First-principles data

orthorhombic CuAu14Zn (space group Amm2, orthorhombic) by DFT-r2SCAN => DOS(E_F) 0.26 per eV per atom
monoclinic KNaZnO2 (space group C2/c, monoclinic) by DFT-r2SCAN => E_f -1.52 eV per atom
Y3AlSe2 (space group Immm) by r2SCAN+rVV10 => B_0 71 GPa
tetragonal SrCuAgSi2 (space group I-4m2, tetragonal) by DFT-r2SCAN => average Bader charge of Sr 1.37 e, average Bader charge of Cu -0.14 e, average Bader charge of Ag -0.45 e, average Bader charge of Si -0.39 e
triclinic C33H24N4 (space group P1, triclinic) by r2SCAN+rVV10 => volume per atom 9.3 Å³/atom
Li3Mg2WO6 (space group C2/m) by r2SCAN+U shifted to the HSE06 gap => theoretical absorption edge offset above E_g 0.05 eV, lowest photon energy with direct absorption coefficient α_dir ≥ 10 μm⁻¹ 4.53 eV, direct-transition absorption coefficient α(589 nm) 3.9 per μm, ideal solar conversion efficiency of a 0.5 micron thick PV cell without phonon-assisted absorption 12.1 %
monoclinic Sr2PtAg (space group P21/m, monoclinic) by DFT-r2SCAN => B_0 43 GPa
orthorhombic SrSnOTe (space group Pbcm, orthorhombic) by r2SCAN+rVV10 shifted to the HSE06 gap => refractive index n along [100] at λ = 589 nm 3.07, refractive index at 589 nm for light polarized along b 2.85, refractive index along the c axis at 589 nm 2.69